[DFT (PBEsol)] Nb2WMo2 [C2/m], (100) face, thickness t = 13.0 Å: mean nearest-neighbor separation = 2.657 Å, geometric slab thickness excluding atomic radii = 11.41 Å, shortest nearest-neighbor distance = 2.578 Å
[r2SCAN meta-GGA] AlN, (10-10) face, thickness t = 13.6 Å: mean nearest-neighbor separation = 1.845 Å, geometric slab thickness excluding atomic radii = 11.55 Å, shortest nearest-neighbor distance = 1.760 Å